GGA-PBEsol gives the neutral Li interstitial (Li$_\text{i}$) in NaLa$_2$IrO$_6$ (#14) (40-atom cell) a DOS within ~0.4 eV of E$_F$ of 0.448 states/eV per atom, a spin polarization near E$_F$ of -56.67 %, a total spin magnetic moment of the cell of 6.996 μ_B and a maximum site-projected spin moment of 0.872 μ_B.